DFT results

LDA gives corundum-type Ti₂O₃ (ε_biax = +1% in the (101̄0) plane) an energy relative to the unstrained cell of 2.276 meV/atom and a mean in-plane stress, positive in tension of 3.539 GPa.

PBE predicts that AlCaLiF₆ (LiCAF) (ε_biax = -1% in the (0001) plane) has an energy relative to the unstrained cell of 1.139 meV/atom and a mean in-plane stress, positive in tension of -1.128 GPa.

MACE-MPA-0 (machine-learned potential) gives NbVO₄ (#51) (-3% axial strain in the [010] direction) an energy relative to the unstrained cell of 7.095 meV/atom and a uniaxial stress, positive in tension of -3.899 GPa.

MACE-MPA-0+D3(BJ) (machine-learned potential) gives ordered In₀.₅Sc₀.₅N (#156) (+2% strain along [11̄00], no Poisson relaxation) an energy relative to the unstrained cell of 3.524 meV/atom and a uniaxial stress, positive in tension of 3.763 GPa.